First-principles data

Compound	System	Theory	Mean Y charge state from Bader partitioning, positive for electron loss [e]	Mean Hf charge state from Bader partitioning, positive for electron loss [e]	Mean Zr charge state from Bader partitioning, positive for electron loss [e]	Mean O charge state from Bader partitioning, positive for electron loss [e]
polar orthorhombic (Pca21) Hf0.5Zr0.5O2 with Y on 6.25% of the cation sites and compensating vacancies on 1.56% of the O sites	(111) film, -1% biaxial strain, one Hf15Zr15Y2O63 SQS	r2SCAN+rVV10	2.24	2.73	2.68	-1.36